{"formula": "magnesium hexafluorotitanate", "sg": "R-3", "case": "holes", "xc": "r2SCAN with spin–orbit coupling", "remark": "The holes are so heavy that they may hop rather than move in bands, which the calculation assumes", "Seebeck coefficient (1e+18 cm⁻³ doping, 900 K) [μV K⁻¹]": 928, "Seebeck coefficient (1e+19 cm⁻³ doping, 900 K) [μV K⁻¹]": 730, "Seebeck coefficient (1e+20 cm⁻³ doping, 900 K) [μV K⁻¹]": 531, "Seebeck coefficient (1e+21 cm⁻³ doping, 900 K) [μV K⁻¹]": 333}
{"formula": "C₆H₁₅NO₈", "sg": "P2₁", "case": "electrons", "xc": "r2SCAN with spin–orbit coupling", "remark": "The electrons are so heavy that they may hop rather than move in bands, which the calculation assumes", "Seebeck coefficient (1e+18 cm⁻³ doping, 900 K) [μV K⁻¹]": -763, "Seebeck coefficient (1e+19 cm⁻³ doping, 900 K) [μV K⁻¹]": -565, "Seebeck coefficient (1e+20 cm⁻³ doping, 900 K) [μV K⁻¹]": -366, "Seebeck coefficient (1e+21 cm⁻³ doping, 900 K) [μV K⁻¹]": -158}
{"formula": "alpha-AlF3", "sg": "R-3c", "case": "electrons", "xc": "HSE06 with spin–orbit coupling", "Seebeck coefficient (1e+18 cm⁻³ doping, 900 K) [μV K⁻¹]": -558, "Seebeck coefficient (1e+19 cm⁻³ doping, 900 K) [μV K⁻¹]": -361, "Seebeck coefficient (1e+20 cm⁻³ doping, 900 K) [μV K⁻¹]": -175}
{"formula": "strontium pyrotantalate", "sg": "Cmcm", "case": "electrons", "xc": "r2SCAN with spin–orbit coupling", "Seebeck coefficient (1e+18 cm⁻³ doping, 900 K) [μV K⁻¹]": -651, "Seebeck coefficient (1e+19 cm⁻³ doping, 900 K) [μV K⁻¹]": -453, "Seebeck coefficient (1e+20 cm⁻³ doping, 900 K) [μV K⁻¹]": -261, "Seebeck coefficient (1e+21 cm⁻³ doping, 900 K) [μV K⁻¹]": -117}
{"formula": "ZrP₂S₆", "sg": "P4₂/m", "case": "holes", "xc": "HSE06 with spin–orbit coupling", "Seebeck coefficient (1e+18 cm⁻³ doping, 900 K) [μV K⁻¹]": 730, "Seebeck coefficient (1e+19 cm⁻³ doping, 900 K) [μV K⁻¹]": 532, "Seebeck coefficient (1e+20 cm⁻³ doping, 900 K) [μV K⁻¹]": 334, "Seebeck coefficient (1e+21 cm⁻³ doping, 900 K) [μV K⁻¹]": 142}
{"formula": "elpasolite-type (NH₄)₂NaAlF₆", "case": "holes", "xc": "r2SCAN with spin–orbit coupling", "remark": "The holes are so heavy that they may hop rather than move in bands, which the calculation assumes", "Seebeck coefficient (1e+18 cm⁻³ doping, 900 K) [μV K⁻¹]": 908, "Seebeck coefficient (1e+19 cm⁻³ doping, 900 K) [μV K⁻¹]": 710, "Seebeck coefficient (1e+20 cm⁻³ doping, 900 K) [μV K⁻¹]": 511, "Seebeck coefficient (1e+21 cm⁻³ doping, 900 K) [μV K⁻¹]": 312}
{"formula": "magnesium aluminum silicide MgAl₂Si₂", "sg": "P-3m1", "case": "electrons", "xc": "HSE06 with spin–orbit coupling", "Seebeck coefficient (1e+18 cm⁻³ doping, 900 K) [μV K⁻¹]": -41, "Seebeck coefficient (1e+19 cm⁻³ doping, 900 K) [μV K⁻¹]": -41, "Seebeck coefficient (1e+20 cm⁻³ doping, 900 K) [μV K⁻¹]": -49, "Seebeck coefficient (1e+21 cm⁻³ doping, 900 K) [μV K⁻¹]": -80}
{"formula": "Bi₆O₈S", "sg": "R-3", "case": "electrons", "xc": "HSE06 with spin–orbit coupling", "Seebeck coefficient (1e+18 cm⁻³ doping, 900 K) [μV K⁻¹]": -653, "Seebeck coefficient (1e+19 cm⁻³ doping, 900 K) [μV K⁻¹]": -455, "Seebeck coefficient (1e+20 cm⁻³ doping, 900 K) [μV K⁻¹]": -260, "Seebeck coefficient (1e+21 cm⁻³ doping, 900 K) [μV K⁻¹]": -86}
{"formula": "SrYCuSe₂S", "sg": "Cmcm", "case": "holes", "xc": "HSE06 with spin–orbit coupling", "Seebeck coefficient (1e+18 cm⁻³ doping, 900 K) [μV K⁻¹]": 678, "Seebeck coefficient (1e+19 cm⁻³ doping, 900 K) [μV K⁻¹]": 480, "Seebeck coefficient (1e+20 cm⁻³ doping, 900 K) [μV K⁻¹]": 289, "Seebeck coefficient (1e+21 cm⁻³ doping, 900 K) [μV K⁻¹]": 131}
{"formula": "wurtzite InP", "sg": "P63mc", "case": "holes", "xc": "r2SCAN with spin–orbit coupling", "Seebeck coefficient (1e+18 cm⁻³ doping, 900 K) [μV K⁻¹]": 665, "Seebeck coefficient (1e+19 cm⁻³ doping, 900 K) [μV K⁻¹]": 470, "Seebeck coefficient (1e+20 cm⁻³ doping, 900 K) [μV K⁻¹]": 278, "Seebeck coefficient (1e+21 cm⁻³ doping, 900 K) [μV K⁻¹]": 118}
{"formula": "hexagonal Na3Bi", "sg": "P63/mmc", "case": "electrons", "xc": "HSE06 with spin–orbit coupling", "Seebeck coefficient (1e+18 cm⁻³ doping, 900 K) [μV K⁻¹]": -53, "Seebeck coefficient (1e+19 cm⁻³ doping, 900 K) [μV K⁻¹]": -75, "Seebeck coefficient (1e+20 cm⁻³ doping, 900 K) [μV K⁻¹]": -62}
{"formula": "BaGa₂SiS₆", "sg": "P1", "case": "holes", "xc": "r2SCAN with spin–orbit coupling", "Seebeck coefficient (1e+18 cm⁻³ doping, 900 K) [μV K⁻¹]": 801, "Seebeck coefficient (1e+19 cm⁻³ doping, 900 K) [μV K⁻¹]": 602, "Seebeck coefficient (1e+20 cm⁻³ doping, 900 K) [μV K⁻¹]": 404, "Seebeck coefficient (1e+21 cm⁻³ doping, 900 K) [μV K⁻¹]": 206}